Calculated properties

Calculations on a surface Ru atom (bonded to H, 6 Al and 4 Ru, and to Cl of the adsorbate; 0.1 Å above the adsorbate-free surface's top heavy atom) beside reacted HCl (split into Cl (on Al and Ru) and H (on Ru)) on pristine RuAl(110) (at a coverage of 1.00/nm²) with r2SCAN on r2SCAN+rVV10 geometries (remark: other products may be lower) yield a Bader charge of Ru (ground state) of -1.32 e and a Bader charge of Ru (with the core hole, counting its charge) of -1.23 e.
With CCSD(T) with measured sublimation enthalpies, we obtain for the reaction MoO2Cl2(g) + H2O(g) → Mo(s) + 3/2 O2(g) + 2 HCl(g) a reaction enthalpy at 298 K of 6.94 eV.
Calculations on an Ag-for-Al substitution (Ag_Al) in InAl3P4 in P-43m, no. 215 (atomically ordered alloy) with DD-RSH-CAM yield an emission width at 300 K (electron capture at charge -1) of 0.24 eV.
Calculations on the recoil ejection of F from the surface of Si(100)-(2×1), with one H on each dimer atom, then modified (added HF: 0.8 per nm²) (kick along the outward normal to the F atom, which has 1 F-Si bond to the surface and is outermost, 1.18 nm² cell at 0 K) with r2SCAN molecular dynamics (remark: this method missed its lab check on differences between elements' cohesive energies) yield a threshold recoil energy of 7.21 eV and a ratio of the threshold recoil energy to the frozen-atom removal energy of 1.21.